Calculated properties

BEEF-vdW on rescaled rev-vdW-DF2 geometries run on F in place of one Si atom 0.3 Å below the Ni/Si-terminated NiSi(111) surface, axes b < a < c, F relaxes off the site (remark: the same calculation in rev-vdW-DF2 missed its lab check on pure metals; metastable, as the impurity lies lower away from the site) finished: E_f(F_Si) vs. HF(g) − 0.5 H₂(g) and solid Si = 0.71 eV, segregation energy relative to the equivalent site 4.9 Å below the surface (negative if this site is favored) = -1.89 eV
rev-vdW-DF2 run on substitutional Ti at a site 2.3 Å below the Pd(111) surface (remark: this method missed its lab check on pure metals) finished: energy to replace one palladium atom with titanium using the elemental solids as reservoirs = -3.62 eV, segregation energy relative to the equivalent site 4.5 Å below the surface (negative if this site is favored) = -0.24 eV
rev-vdW-DF2 run on substitutional Al at a site 5.2 Å below the Rh(110) surface (remark: this method missed its lab check on pure metals; run without spin, though it may be magnetic) finished: energy to replace one rhodium atom with aluminum using the elemental solids as reservoirs = -1.87 eV
BEEF-vdW on rescaled rev-vdW-DF2 geometries run on substitutional Mn atom in the top layer of Ru(0001) (remark: the same calculation in rev-vdW-DF2 missed its lab check on pure metals) finished: substitution energy relative to an isolated Mn atom and bulk Ru = -3.60 eV, segregation energy relative to the equivalent site 4.2 Å below the surface (negative if this site is favored) = -0.31 eV
BEEF-vdW on rescaled rev-vdW-DF2 geometries run on Al-terminated Al₃Ti(110) surface with one Al atom at 1.1 Å depth replaced by C, structural relaxation displaces carbon from the site (remark: the same calculation in rev-vdW-DF2 missed its lab check on pure metals) finished: formation energy of substitutional C at the Al site with respect to CH₄(g) − 2 H₂(g) and Al(s) = 3.50 eV, segregation energy relative to the equivalent site 4.0 Å below the surface (negative if this site is favored) = 0.09 eV
r2SCAN+rVV10 on rescaled rev-vdW-DF2 geometries run on Cu in place of one Nb atom 4.1 Å below the Si-terminated NbSi2(10-12) surface (remark: the same calculation in rev-vdW-DF2 missed its lab check on pure metals) finished: energy to replace one niobium atom with copper using the elemental solids as reservoirs = 3.64 eV
rev-vdW-DF2 run on Zr in place of one Si atom 1.4 Å below the Si-terminated NiSi2(111) surface (remark: this method missed its lab check on pure metals; a host atom moved far off its site) finished: energy to replace one silicon atom with zirconium using the elemental solids as reservoirs = 0.38 eV, segregation energy relative to the equivalent site 4.6 Å below the surface (negative if this site is favored) = 0.27 eV
r2SCAN+rVV10 on rescaled rev-vdW-DF2 geometries run on H in place of one W atom 4.4 Å below the W(110) surface, H sits at the side of the vacancy, whose formation is included (remark: the same calculation in rev-vdW-DF2 missed its lab check on pure metals) finished: substitution energy (H taken from gaseous ½ H2, W returned to solid W) = 3.28 eV
RPBE on rescaled rev-vdW-DF2 geometries run on Zn in place of one Cu atom 3.7 Å below the Cu(110) surface (remark: the same calculation in rev-vdW-DF2 missed its lab check on pure metals) finished: energy to replace one copper atom with zinc using the elemental solids as reservoirs = -0.21 eV
RPBE on rescaled rev-vdW-DF2 geometries run on substitutional I at a site 4.6 Å below the Pt(111) surface (remark: the same calculation in rev-vdW-DF2 missed its lab check on pure metals) finished: E_f(I_Pt) vs. HI(g) − 0.5 H₂(g) and solid Pt = 2.59 eV
r2SCAN meta-GGA run on Al_W substitutional defect in amorphous W₄N, arithmetic mean over sites (remark: not checked against measurements; a learned potential made the glass) finished: substitutional formation energy referenced to bulk Al and bulk W = -0.50 eV
rev-vdW-DF2 run on single Ag-for-W substitution 1.2 Å under the terminating Si plane of tetragonal WSi₂(112), structural relaxation displaces silver from the site (remark: this method missed its lab check on pure metals) finished: energy to replace one tungsten atom with silver using the elemental solids as reservoirs = 2.22 eV, segregation energy relative to the equivalent site 5.1 Å below the surface (negative if this site is favored) = -0.90 eV